fluorinated monoclinic HfO2(001), with 7.6 bridging F per nm², surface F atom (bonded to 2 Hf; 0.6 Å below the surface's top heavy atom; one of 4 alike) / HSE06 ΔSCF on r2SCAN+rVV10 geometries (remark: its lab check passed, but had no case like this; one of several forms of this termination; the surface is metastable, as it has a lower form) / F 1s CEBE (vs. vacuum, calibrated to one measured line): 691.43 eV